DFT results

| Crystal | Space group | Theory | Remark | ΔE_mix vs. Pnnm RbNa2AgO2 and Pnnm RbNa2AgS2 [meV/atom] |
|---|---|---|---|---|
| Ag2Na4Rb2S3O | Pm, #6 | r2SCAN+D3(BJ) | doubtful: it includes the strain energy of another functional's geometry | 23.07 |
| AgNa2RbSO | Pmn2_1, #31 | PBEsol | doubtful: the cell and its end members may not have kept one structure | 18.41 |